First-principles data

Calculations on interstitial Cl in ferroelectric LiTaO3 (R3c) with HSE06 (remark: the guest may have taken a host atom's site) yield a distance from the Cl atom to its nearest neighbour, O (charge +5) of 1.50 Å.